- ordered PdIn₀.₅Ga₀.₅ (P6₃/mmc), Sn_In, 1 of 8 replaced: PBEsol ΔE_sub -0.23 eV
- L12 TiPt3 (Pm-3m), Co substituting for Ti, 1 in 8: PBEsol (remark: doubtful) ΔE_sub 2.94 eV
- LaPdP (P6₃/mmc), Pt_Pd, 1 of 8 replaced: HSE06 (remark: doubtful: it includes the strain energy of another functional's geometry) ΔE_sub -0.18 eV
- beta-As₂Te₃ (R3̄m), Si_Te (3-fold site), 1 of 21 replaced: LDA (remark: doubtful: it includes the strain energy of another functional's geometry) ΔE_sub 1.34 eV
- Sr₂Ir₃AuGa₄ (C222), Pb_Ga (site 1 of 3), 1 of 12 replaced: HSE06 (remark: doubtful: it includes the strain energy of another functional's geometry) ΔE_sub 1.35 eV
- ordered InAs₀.₈₇₅Sb₀.₁₂₅ (P4̄m2), Ti_In (next to 3 As and 1 Sb), 1 of 16 replaced: r2SCAN+D3(BJ)-ATM (remark: doubtful: it includes the strain energy of another functional's geometry) ΔE_sub 0.22 eV
- InGa5AlAs7 (Cm), Se substituting for As (site 7 of 7), 1 in 21: r2SCAN (remark: doubtful) ΔE_sub 0.67 eV
- Zr₃TiN (R3̄m), Hf_Ti, 1 of 7 replaced: HSE06 ΔE_sub 0.00 eV
- V₂MoIr (Fm3̄m), W_V, 1 of 16 replaced: PBEsol ΔE_sub 1.06 eV
- 4H-Ge, Ir_Ge (site 2 of 2), 1 of 32 replaced: TM (remark: doubtful: it includes the strain energy of another functional's geometry) ΔE_sub 1.19 eV
- Y6PtTe3S2 (C2/m), Br substituting for Te (site 1 of 2), 1 in 12: mBEEF (remark: doubtful: it includes the strain energy of another functional's geometry) ΔE_sub 0.38 eV
- PdZrWSe6, Cl substituting for Se (site 4 of 6) in a sheet, 1 in 18: HSE06 ΔE_sub 0.19 eV
- TaGe₂ (P3₂12), Pb_Ge, 1 of 18 replaced: PBEsol ΔE_sub 2.00 eV
- A15 V3Au (Pm-3n), Li substituting for Au, 1 in 8: MACE-MPA-0 (machine-learned potential) ΔE_sub 1.70 eV
- Hf₅CuSb₃ (P6₃/mcm), Bi_Sb, 1 of 12 replaced: HSE06 ΔE_sub 1.00 eV
- Ge₃Te₄ (R3̄m), Co_Ge (site 1 of 2), 1 of 12 replaced: r2SCAN+rVV10 (remark: doubtful) ΔE_sub -0.64 eV
- In₃Te₄ (R3̄m), B_Te (3-fold site), 1 of 16 replaced: OFR2 (remark: doubtful: it includes the strain energy of another functional's geometry) ΔE_sub 3.30 eV
- ZrWMo₂S₈ (P3m1), Fe_Mo (site 2 of 2), 1 of 8 replaced: r2SCAN+rVV10 ΔE_sub 3.17 eV
- chalcopyrite MgSiAs₂, Au_Si, 1 of 8 replaced: MACE-MPA-0 (machine-learned potential) ΔE_sub 1.65 eV
- In3GaSe2S2 (P3m1), Al substituting for In (site 4 of 6), 1 in 18: LDA (remark: doubtful: it includes the strain energy of another functional's geometry) ΔE_sub -0.74 eV
- TiPt9Pd2 (P4/mmm), Ni substituting for Pd, 1 in 4: r2SCAN+rVV10 ΔE_sub 0.00 eV
- HfAs (R3m), Zr substituting for Hf (site 2 of 2), 1 in 14: r2SCAN ΔE_sub -0.45 eV
- ordered Si₀.₅Ge₀.₅ (P4̄m2), Sb_Ge (next to 4 Si), 1 of 32 replaced: optB88-vdW (remark: doubtful: it includes the strain energy of another functional's geometry) ΔE_sub 1.08 eV
- Ag₃Sn (Pm3̄m), Li_Ag, 1 of 24 replaced: PBEsol ΔE_sub -0.79 eV